Simulation summary

La5Si3 [No. 140], shear strain of +1.2% between the [100] and [001] directions by AM05 → electronic density of states near the Fermi level (within about 0.4 eV) 0.937 states/eV per atom
NbHf3O8 [No. 10] by rSCAN (remark: doubtful) → electronic density of states near the Fermi level (within about 0.4 eV) 0.235 states/eV per atom
MoSn3S8 [R-3m] by DFT (PBE) → electronic density of states near the Fermi level (within about 0.4 eV) 0.476 states/eV per atom
magnetite (iron(II,III) oxide) [No. 227] by rSCAN → electronic density of states near the Fermi level (within about 0.4 eV) 0.477 states/eV per atom, spin polarization near the Fermi level -73.43 %, largest local magnetic moment (spin contribution) 3.777 μB; vs observed: ordered moment = 3.82 μB (single crystal, for Fe, 298 K, A (tetrahedral) site, 1.2% Ti, room temperature uncertain)
Re4S2SeTe5 [No. 6] by DFT-LDA → electronic density of states near the Fermi level (within about 0.4 eV) 0.308 states/eV per atom
GeSnSe4 [Imma], on the lattice of TiSnSe4 by MS2 → electronic density of states near the Fermi level (within about 0.4 eV) 0.160 states/eV per atom
W6Ir5Pt [No. 25], at a pressure of 5 GPa by DFT (PBE) → electronic density of states near the Fermi level (within about 0.4 eV) 0.565 states/eV per atom
Nb2Mo2SSe7 [No. 156], [1-100] axis strained uniaxially by +0.8% by PBE+D3(BJ) → electronic density of states near the Fermi level (within about 0.4 eV) 0.384 states/eV per atom, strain energy 0.551 meV per atom, uniaxial stress σ (positive in tension) 1.210 GPa
W3Mo5N8 [No. 8] by r²SCAN+rVV10 → electronic density of states near the Fermi level (within about 0.4 eV) 0.341 states/eV per atom
Sn2SSeTe2 [No. 8] by rVV10 → electronic density of states near the Fermi level (within about 0.4 eV) 0.427 states/eV per atom
SrPbFe4O6 [No. 65] by DFT (PBE) → electronic density of states near the Fermi level (within about 0.4 eV) 0.715 states/eV per atom, spin polarization near the Fermi level -57.16 %
Pt4GeSi3 [P21] by SCAN → electronic density of states near the Fermi level (within about 0.4 eV) 0.256 states/eV per atom
Hf4AlN3 [P63/mmc], +0.5% biaxial strain in the (0001) plane by DFT (PBE) → electronic density of states near the Fermi level (within about 0.4 eV) 0.242 states/eV per atom, strain energy 0.715 meV per atom, ⟨σ_∥⟩ (tension positive) 1.839 GPa
TaWTiN3 [No. 190] by AM05 → electronic density of states near the Fermi level (within about 0.4 eV) 0.142 states/eV per atom
CoGe [Pnma] by DFT (PBE) (remark: doubtful) → electronic density of states near the Fermi level (within about 0.4 eV) 0.696 states/eV per atom
ZnCdGeO3 [P4mm] by DFT (r2SCAN) → electronic density of states near the Fermi level (within about 0.4 eV) 0.118 states/eV per atom
TiMoCN [No. 8], -2.4% (001) biaxial strain by DFT-LDA → electronic density of states near the Fermi level (within about 0.4 eV) 0.361 states/eV per atom, strain energy 23.16 meV per atom, ⟨σ_∥⟩ (tension positive) -15.25 GPa
neodymium iridate (Nd2Ir2O7) [No. 227] by DFT (PBE) (remark: doubtful: the average over energy may be far from the value at the Fermi level itself, and can even change the other way) → electronic density of states near the Fermi level (within about 0.4 eV) 0.921 states/eV per atom, spin polarization near the Fermi level 54.61 %
Mo3HfS8 [No. 187] by rev-vdW-DF2 → electronic density of states near the Fermi level (within about 0.4 eV) 0.115 states/eV per atom
MoB2 [P63/mmc] by DFT (PBEsol) → electronic density of states near the Fermi level (within about 0.4 eV) 0.282 states/eV per atom, G_H 232.6 GPa, VRH Young's modulus 559.8 GPa, C11 593.6 GPa, C12 143.7 GPa, C13 166.5 GPa; vs observed: MoB2 (phase not stated): Young's modulus = 569 GPa
HfNbTi2O8 [No. 35] by optB88-vdW (remark: doubtful) → electronic density of states near the Fermi level (within about 0.4 eV) 0.343 states/eV per atom, spin polarization near the Fermi level 40.58 %
K3Re2OBr10 [I4/mmm], -3% uniaxial strain along [001], other dimensions held by DFT (PBEsol) (remark: doubtful: the average over energy may be far from the value at the Fermi level itself, and can even change the other way) → electronic density of states near the Fermi level (within about 0.4 eV) 0.338 states/eV per atom, spin polarization near the Fermi level -39.20 %
NbW2MoS8 [P3m1], +1.6% biaxial strain in the (0001) plane, other dimensions held by PBE+D3(BJ) (remark: doubtful) → electronic density of states near the Fermi level (within about 0.4 eV) 0.189 states/eV per atom
MnPS4 [No. 12] by r²SCAN+rVV10 → electronic density of states near the Fermi level (within about 0.4 eV) 0.199 states/eV per atom, spin polarization near the Fermi level 99.75 %, largest local magnetic moment (spin contribution) 3.852 μB
WMo2VS8 [No. 25], -0.75% (100) biaxial strain by GFN1-xTB (tight binding) → electronic density of states near the Fermi level (within about 0.4 eV) 0.437 states/eV per atom, strain energy 0.693 meV per atom, ⟨σ_∥⟩ (tension positive) -0.921 GPa
W2Mo2BP [No. 4], [100] axis strained uniaxially by +0.5% by DFT (r2SCAN) → electronic density of states near the Fermi level (within about 0.4 eV) 0.493 states/eV per atom, strain energy 0.406 meV per atom, uniaxial stress σ (positive in tension) 1.850 GPa
super-Cmcm indium antimonide by DFT (PBEsol) → electronic density of states near the Fermi level (within about 0.4 eV) 0.380 states/eV per atom, G_H 21.55 GPa, VRH Young's modulus 56.07 GPa, energy difference ΔE with respect to the zincblende phase 54.20 meV per atom, ν_H 0.301, aggregate compressional wave velocity V_P 3.227 km/s; vs observed: InSb (F-43m): longitudinal speed of sound = 3.8 km/s; InSb (sphalerite, F-43m): Poisson's ratio = 0.27; InSb (zincblende, F-43m): shear modulus = 24.2 GPa (isotropic polycrystal average), Young's modulus = 61.9 GPa (isotropic polycrystal average)
InB5P6 [No. 38] by optB88-vdW → electronic density of states near the Fermi level (within about 0.4 eV) 0.083 states/eV per atom
HfTa2TiO8 [Cmmm] by DFT (r2SCAN) → electronic density of states near the Fermi level (within about 0.4 eV) 0.302 states/eV per atom, spin polarization near the Fermi level 58.12 %, largest local magnetic moment (spin contribution) 0.837 μB
MgNiCr4O8 [No. 216], +1.2% (111) biaxial strain by DFT (PBEsol) (remark: doubtful) → electronic density of states near the Fermi level (within about 0.4 eV) 0.606 states/eV per atom, spin polarization near the Fermi level 21.13 %, strain energy 7.098 meV per atom
Sn2Si4C5Ge [No. 156], -1% (0001) biaxial strain by DFT (r2SCAN) → electronic density of states near the Fermi level (within about 0.4 eV) 0.142 states/eV per atom
NbTaN2 [No. 187], P-6m2 ordered phase, 25% dissimilar pairs by DFT (r2SCAN) → electronic density of states near the Fermi level (within about 0.4 eV) 0.080 states/eV per atom